- monoclinic CaIrNi (space group C2/m), V(Ir)^0 center, 36-atom host supercell: r²SCAN electronic density of states near the Fermi level (within about 0.4 eV) 0.682 states/eV per atom
- hexagonal Zr2PbC(11-20) surface (space group P6_3/mmc), 5.1 Å thin film: HSE06 work function 3.18 eV
- MgZn2-type Na2Ba, Mg(Na) center (site 1 of 2), 1 in every 24 substituted: r²SCAN unit cell dimension a 7.343 angstrom, unit-cell edge length c 11.88 angstrom, average nearest-neighbor distance at the 6-coordinate dopant site 3.593 angstrom, change in average atomic volume -1.818 %
- monoclinic Nb3WMo6(0 1 0) surface (space group P2_1/m), 4.5 Å thin film: HSE06 electronic density of states near the Fermi level (within about 0.2 eV) 0.916 states/eV per atom
- monoclinic CaSc4Se5 (space group C2/m), V(Se)^0 center (next to 6 Sc), 30-atom host supercell: HSE06 electronic density of states near the Fermi level (within about 0.4 eV) 0.430 states/eV per atom
- fergusonite YNbO4 (space group C2/c), Pb(Y) center, 1 in every 4 substituted: r²SCAN unit cell dimension a 7.079 angstrom, b-axis length 11.07 angstrom, unit-cell edge length c 5.096 angstrom, average nearest-neighbor distance at the 8-coordinate dopant site 2.427 angstrom, change in average atomic volume 1.555 %
- tetragonal SiGe (space group P4_122), P(Si) center, 1 in every 32 substituted: PBEsol calculated widest DOS gap near the Fermi level EF 0.305 eV, calculated energy separation between the highest filled and lowest empty states 0.000 eV [measured: Si0.5Ge0.5 (alloy, amorphous): optical gap 1.43 eV (film, hydrogenated a-Si,Ge:H, about 50 at.% Ge, magnetron sputtered, Tauc plot)]
- orthorhombic CaSn3S4 (space group Cmmm), P(S) center (next to 2 Ca and 4 Sn), 1 in every 16 substituted: SevenNet-l3i5 (machine-learned potential) (remark: doubtful: the cells may differ in a second way, such as a distortion that only some of them made, so their differences needn't come from the stated change) ΔE_sub 0.93 eV
- tetragonal BeCN2(1 1 0) surface (space group I-42d), 10.9 Å thin film: HSEsol ionization energy 7.43 eV
- hexagonal La2O3 (space group P-3m1): MS-PBEl calculated energy gap 4.19 eV [measured: band gap 6.0 eV]
- tetragonal Fe2CoPt2Ni3 (space group P4mm), Ni(Fe)^0 center (next to 4 Co, 4 Ni and 4 Pt), vs. pure elements, 32 atoms/cell: r2SCAN+rVV10 (remark: doubtful: it includes the strain energy of another functional's geometry) E_f 0.77 eV
- monoclinic Ca3Ni2Ga3 (space group P2_1/m), Hf(Ca) center (9-fold site), 1 in every 12 substituted: r²SCAN electronic density of states near the Fermi level (within about 0.4 eV) 0.607 states/eV per atom